{"compound": "Sr2TeI2", "space_group": "P-3m1", "method": "optB88-vdW", "calculated E_g [eV]": 2.92}
{"compound": "RbMoSeO6", "space_group": "P312", "method": "r²SCAN", "remark": "doubtful: a missing or small moment may come from starting with too little spin, or none", "calculated E_g [eV]": 0.00}